Within DFT-r2SCAN, ScCuSrSe<sub>2</sub>S (#63) is found to have a volume of 21.6 Å³ per atom.